First-principles data

When Cd$_{3}$Pt in Pmmm, #47 is calculated with LDA (VWN), the density of states within about 0.2 eV of the Fermi level is 0.312 states/eV per atom and the mean Fermi velocity is 10.03 10⁵ m/s.
When NbSi3C4 in Cm is calculated with HSE06, the volume is 11.2 Å³ per atom.
We ran HSE06 on GaTa$_{2}$Ge in R3m, #160 and found that its lowest optical phonon at the zone centre (negative if imaginary) is 42.70 cm⁻¹.
When CdCa$_{4}$Ba in P4/mmm, #123 is calculated with PET-OMAD-S (machine-learned potential), the volume is 38.4 Å³ per atom.
We ran LDA on SbScSeSTe in Cm, #8 (remark: doubtful: it includes the strain energy of another functional's geometry) and found that its energy of mixing from SbScSe2Te and SbScS2Te in the Cm structure is 10.98 meV/atom.
We ran r²SCAN on Al$_{4}$Ga$_{3}$Sb$_{7}$ in R3m, #160 and found that its mean electron mass is 0.07 electron masses.
When OsAsSe in P2$_{1}$/c, #14 is calculated with optB88-vdW, the volume is 18.5 Å³ per atom.
When COS in R3m, #160 (pressurized to 4.5 GPa) is calculated with HSE06+D3, the lattice constant a is 5.540 Å, the lattice constant c is 5.538 Å, the density is 2.033 g/cm³, the mean distance to the nearest neighbour is 1.287 Å, the shortest distance from O to its first shell of neighbours is 1.161 Å and the longest distance from O to its first shell of neighbours is 1.161 Å. As measured, COS (F0_2, R3m) at ambient pressure has a = 6.21, c = 5.87 Å (below 135 K).